DFT results

PdMoTi$_2$ (Fm$\bar{3}$m); PBEsol; room-temperature resistivity: 11.1 μΩ cm